Calculations on ordered Rb<sub>0.5</sub>K<sub>0.5</sub>AlH<sub>4</sub> (#65) with SevenNet-0 (machine-learned potential) (remark: doubtful) yield a mean atomic volume of 12.8 Å^3/atom.